Q: What does r2SCAN+SOC give for TeBr in P-1 (on the lattice of TeI)?
A: The electron effective mass m* is 0.40 m₀.